First-principles data

Task: estimate the GFN1-xTB (tight binding) result for ordered Ga0.25Al0.75As (#9).
Answer: energy relative to the Cm ordering with 42% unlike pairs -0.073 meV per atom